CS₂ (Cmce, No. 64) was studied in rVV10, where its lowest zone-centre optic mode frequency (negative when imaginary) equals 40.17 cm^-1.
Within HSE06, CuGePS (R3m, No. 160) (applied [1-100]–[11-20] shear of +1.12%) is found to have a lowest zone-centre optic mode frequency (negative when imaginary) of 76.65 cm^-1.